elementary step TaBr5* + AlCl2* → TaBr4* + AlBrCl2* on Al-terminated Al3Ta(110)
functional: optB88-vdW//rev-vdW-DF2
remark: this method puts whole depositions too far uphill
reaction energy at infinite separation of the adsorbed species: -1.59 eV

decomposition of adsorbed SiH3CH3 to adsorbed CH3 and adsorbed SiH3 on Si/Ti-terminated Ti5Si3(0001)
functional: optB88-vdW//rev-vdW-DF2
remark: not checked against measurements; the program warned about an electronic state
reaction energy at infinite separation of the adsorbed species: -0.57 eV